ZnPbSb2 (I-42d)
functional: HSE06
formation energy per atom: -0.02 eV per atom